r2SCAN+rVV10 gives the (10-11) surface of K4HgAs2 (R-3m) (ending in K over K and As) a surface energy of 0.26 J/m2.
r2SCAN predicts that the (001) surface of SrMgZnGe2 (I-4m2) (ending in half a plane of Sr over Ge) has an outer atoms move out from slab middle (Sr) of -0.19 Å.